Calculated properties

Ag1 O2 Pt1 in P2/m, point defect Hg_Ag (site 2 of 2), site fraction 1/6; optB88-vdW (remark: doubtful: it includes the strain energy of another functional's geometry); substitution energy 0.6 eV